Calculated properties

Q: What does transition-state theory on rev-vdW-DF2//r2SCAN+rVV10 (no better than guessing on published processes) give for the initial uptake of tricarbonyl(trimethylenemethane)ruthenium after the inhibitor hexanethiol (100 Pa; a full layer wherever it stays) on pristine TiN(100) against an amorphous SiO₂ surface carrying 4.1 OH groups per nm² (precursor pressure of 10 Pa) (remark: this method missed its lab check on sticking probabilities; first steps on ideal surfaces, not a film's selectivity; one patch of a glass that a learned potential made; the reference surface relaxed to a lower form; the slab has a lower form; this approach missed its lab check on selectivity; uptake on TiN(100) may be too low)?
A: The log10 of the uptake rate on TiN(100) over that on SiO2 (150 °C) is -77.8.